interstitial fluorine at the coincidence boundary between the (110) face of tetragonal WSi$_{2}$ and the Ti-terminated TiN(111) surface (area per solute 0.71 nm², supercell with 4:9 surface cells, rotation angle 0.2°, in-plane strains in TiN of 1.2% and 0.4%) was studied in GGA-PBEsol (remark: the same calculation in r2SCAN missed its lab check; an idealized interface, with no sites tried inside the TiN; the conductor would break within itself first), where its Δ(2γ_int) per solute atom in the Rice-Wang model, solute on the TiN fracture surface (negative = embrittling) equals -3.87 eV.

B at the Σ5 (210)[001] symmetric tilt grain boundary in fcc Rh (one solute atom per 0.81 nm²) was studied in RPBE (remark: only its sign in r2SCAN was checked against measurements), where its change in Griffith work of interfacial separation per solute atom (Rice-Wang, negative if embrittling), solute kept at the site where cleavage finds it equals 0.47 eV.

Cl substituting for Cu at the coincidence interface of Al-terminated θ-CuAl2(001) with O-terminated α-quartz SiO2(0001) (one solute atom per 1.08 nm², matched at 3:5 surface cells, rotated by 15°, SiO2 strained by 3.5% and -0.4%) was studied in GGA-PBEsol (remark: the same calculation in r2SCAN missed its lab check; an idealized interface, with no sites tried inside the SiO2; the partner has distorted; a lower structure may exist; the conductor would break within itself first; the fracture surfaces are metastable; the bare oxygen-rich face may have a lower form), where its Δ(2γ_int) per solute atom in the Rice-Wang model, solute on the CuAl$_{2}$ fracture surface (negative = embrittling) equals 0.01 eV.

Within GGA-PBEsol, interstitial O at the Σ7 (321)[-111] symmetric tilt grain boundary in CsCl-type NiAl (one solute atom per 0.92 nm²) (remark: not checked against measurements) is found to have a Rice-Wang change in work of separation per solute atom, solute at its most stable site on either fracture surface (negative if embrittling) of -1.51 eV.

Within RPBE, P at the coherent interface of Rh(111) with Ru(0001) (one solute atom per 0.75 nm², matched at 1:1 surface cells, rotated by 0°, Ru strained by -0.6% and -0.6%) (remark: the same calculation in r2SCAN missed its lab check; an idealized interface, with no sites tried inside the Ru; the conductor would break within itself first) is found to have a change in Griffith work of interfacial separation per solute atom (Rice-Wang, negative if embrittling), solute on the ruthenium fracture surface of -1.73 eV.

Within GGA-PBEsol, Ta segregating to the (21-31) twin boundary of hexagonal close-packed Ru (area per solute atom of 0.93 nm²) (remark: only its sign in r2SCAN was checked against measurements) is found to have a change in Griffith work of interfacial separation per solute atom (Rice-Wang, negative if embrittling), solute kept at the site where cleavage finds it of 0.06 eV.

Within RPBE, interstitial N at the metastable form of the coincidence interface of Al-terminated θ-CuAl2(001) with N-terminated WC-type TaN(0001) (area per solute 1.08 nm², supercell with 3:15 surface cells, rotation angle 15°, in-plane strains in TaN of 0.1% and -3.7%) (remark: the same calculation in r2SCAN missed its lab check; an idealized interface, with no sites tried inside the TaN; the clean interface may be only metastable; a lower structure may exist; the fracture surfaces are metastable; the conductor would break within itself first) is found to have a Δ(2γ_int) per solute atom in the Rice-Wang model, solute on the CuAl$_{2}$ fracture surface (negative = embrittling) of 0.06 eV.

Within RPBE, Cl substituting for Mo at the coincidence interface of tetragonal MoSi2(110) with Ti-terminated TiN(111) (one solute atom per 0.71 nm², matched at 4:9 surface cells, rotated by 0.1°, TiN strained by 0.9% and 0.6%) (remark: the same calculation in r2SCAN missed its lab check; an idealized interface, with no sites tried inside the TiN; the conductor would break within itself first) is found to have a Δ(2γ_int) per solute atom in the Rice-Wang model, solute on the MoSi$_{2}$ fracture surface (negative = embrittling) of -3.41 eV.

Within GGA-PBEsol, S substituting for Mo at the coincidence interface of tetragonal MoSi2(110) with Ta-terminated WC-type TaN(0001) (one solute atom per 0.71 nm², matched at 4:9 surface cells, rotated by 0.1°, TaN strained by 2.8% and 2.5%) (remark: the same calculation in r2SCAN missed its lab check; an idealized interface, with no sites tried inside the TaN; the conductor would break within itself first) is found to have a Δ(2γ_int) per solute atom in the Rice-Wang model, solute on the TaN fracture surface (negative = embrittling) of -4.47 eV.

Within r²SCAN, interstitial O at the coincidence interface of Pnma NiSi(010) with Ta-terminated WC-type TaN(0001) (area per solute 1.42 nm², supercell with 5:19 surface cells, rotation angle 7.4°, in-plane strains in TaN of 3.5% and -3%) (remark: this method missed its lab check; an idealized interface, with no sites tried inside the TaN; the host has moments that may be an artifact; the conductor would break within itself first) is found to have a Δ(2γ_int) per solute atom in the Rice-Wang model, solute on the NiSi fracture surface (negative = embrittling) of -0.84 eV and a ΔW$_{sep}$/A, solute on the NiSi fracture surface of -0.09 J m⁻².

interstitial O at the coincidence interface of B20 CoSi(001) with two sheets of graphene (one solute atom per 0.77 nm², matched at 4:15 surface cells, rotated by 15°, graphene strained by 0.8% and -3%) was studied in RPBE+D4 (remark: the same calculation in r2SCAN missed its lab check; an idealized interface, with no sites tried inside the graphene; the interface was relaxed in a higher electronic state; the host has moments that may be an artifact), where its Δ(2γ_int) per solute atom in the Rice-Wang model, solute on the CoSi fracture surface (negative = embrittling) equals -0.32 eV.

Within RPBE, P at the Σ11 (113)[1-10] symmetric tilt grain boundary of fcc Cu (area per solute atom of 0.85 nm²) (remark: only its sign in r2SCAN was checked against measurements) is found to have a Rice-Wang change in work of separation per solute atom, solute at its most stable site on either fracture surface (negative if embrittling) of -0.92 eV.

Bi at the Σ5 symmetric tilt grain boundary on the (210) plane with [001] tilt axis in fcc Al (area per solute atom of 0.89 nm²) was studied in RPBE (remark: only its sign in r2SCAN was checked against measurements), where its Rice-Wang change in work of separation per solute atom, solute at its most stable site on either fracture surface (negative if embrittling) equals -1.14 eV.

interstitial carbon at the commensurate interface between tetragonal-phase WSi$_{2}$(110) and silicon-terminated 3C-SiC(111) (area per solute 0.71 nm², supercell with 4:9 surface cells, rotation angle 0.2°, in-plane strains in SiC of -1.7% and -2.5%) was studied in r²SCAN (remark: this method missed its lab check; an idealized interface, with no sites tried inside the SiC), where its Δ(2γ_int) per solute atom in the Rice-Wang model, solute on the WSi$_{2}$ fracture surface (negative = embrittling) equals 0.01 eV and its ΔW$_{sep}$/A, solute on the WSi$_{2}$ fracture surface equals 0.00 J m⁻².

substitutional Ag on Co sites at the Σ11 (113)[1-10] symmetric tilt grain boundary of fluorite-type CoSi$_{2}$ (area per solute atom of 0.94 nm²) was studied in GGA-PBEsol (remark: not checked against measurements; the fracture surfaces are metastable), where its change in Griffith work of interfacial separation per solute atom (Rice-Wang, negative if embrittling), solute kept at the site where cleavage finds it equals -1.31 eV.

Within GGA-PBEsol, zirconium at the Σ9 (114)[1-10] symmetric tilt grain boundary in bcc molybdenum (area per solute atom of 0.84 nm²) (remark: only its sign in r2SCAN was checked against measurements) is found to have a Rice-Wang change in work of separation per solute atom, solute at its most stable site on either fracture surface (negative if embrittling) of 0.25 eV.

substitutional Cl on Si sites at the (114)[1-10] symmetric tilt grain boundary of C11b-WSi$_{2}$ (area per solute atom of 0.82 nm²) was studied in GGA-PBEsol (remark: not checked against measurements), where its Rice-Wang change in work of separation per solute atom, solute at its most stable site on either fracture surface (negative if embrittling) equals -3.54 eV.

Within GGA-PBEsol, F at the coincidence interface of Ir(111) with O-terminated α-quartz SiO2(0001) (one solute atom per 0.83 nm², matched at 13:4 surface cells, rotated by 13.9°, SiO2 strained by -0.4% and -0.4%) (remark: the same calculation in r2SCAN missed its lab check; an idealized interface, with no sites tried inside the SiO2; the partner has distorted; a lower, rearranged form isn't counted; the fracture surfaces are metastable; the bare oxygen-rich face may have a lower form) is found to have a change in Griffith work of interfacial separation per solute atom (Rice-Wang, negative if embrittling), solute on the iridium fracture surface of -0.39 eV.

Within RPBE, Ta substituting for Al at the Σ5 (310)[001] symmetric tilt grain boundary in CsCl-type RuAl (one solute atom per 0.84 nm²) (remark: not checked against measurements) is found to have a Rice-Wang change in work of separation per solute atom, solute at its most stable site on either fracture surface (negative if embrittling) of -0.11 eV.

S substituting for Mo at the coincidence interface of tetragonal MoSi2(110) with β-Si3N4(0001) (one solute atom per 0.53 nm², matched at 3:1 surface cells, rotated by 29.9°, Si3N4 strained by 3.1% and 2.8%) was studied in RPBE (remark: the same calculation in r2SCAN missed its lab check; an idealized interface, with no sites tried inside the Si3N4; the fracture surfaces are metastable; includes a transfer of charge that parted faces wouldn't have), where its Δ(2γ_int) per solute atom in the Rice-Wang model, solute on the Si$_{3}$N$_{4}$ fracture surface (negative = embrittling) equals 0.51 eV.

Within r²SCAN, H interstitial at the (101)[010] symmetric tilt GB in θ-CuAl$_{2}$ (area per solute atom of 0.92 nm²) (remark: not checked against measurements; a lower structure of the clean boundary exists) is found to have a change in Griffith work of interfacial separation per solute atom (Rice-Wang, negative if embrittling), solute kept at the site where cleavage finds it of -0.11 eV, a change in work of separation per unit area (solute left in its as-cleaved position) of -0.02 J m⁻² and a ΔE$_{FS}$, interstitial solute from bulk CuAl$_{2}$ to the cleaved surface, solute not relocated after cleavage (negative if bound) of -0.25 eV.

Within RPBE, C in an interstitial site at the commensurate B20 CoSi(001)/TiN(111) interface with N termination on the TiN side (area per solute 1.15 nm², supercell with 6:15 surface cells, rotation angle 0°, in-plane strains in TiN of 1.5% and -2.4%) (remark: the same calculation in r2SCAN missed its lab check; an idealized interface, with no sites tried inside the TiN; the host has moments that may be an artifact; the interface was relaxed in a higher electronic state) is found to have a Δ(2γ_int) per solute atom in the Rice-Wang model, solute on the TiN fracture surface (negative = embrittling) of -0.10 eV.

Within GGA-PBEsol, Cu at the Σ5 (310)[001] symmetric tilt grain boundary in fcc Ir (one solute atom per 0.94 nm²) (remark: only its sign in r2SCAN was checked against measurements) is found to have a change in Griffith work of interfacial separation per solute atom (Rice-Wang, negative if embrittling), solute kept at the site where cleavage finds it of -0.36 eV.

Ni at the coincidence interface of Ir(111) with Ti-terminated TiN(111) (one solute atom per 1.02 nm², matched at 16:13 surface cells, rotated by 13.9°, TiN strained by 0.8% and 0.8%) was studied in GGA-PBEsol (remark: the same calculation in r2SCAN missed its lab check; an idealized interface, with no sites tried inside the TiN; the conductor would break within itself first), where its Δ(2γ_int) per solute atom in the Rice-Wang model, solute on the TiN fracture surface (negative = embrittling) equals 0.38 eV.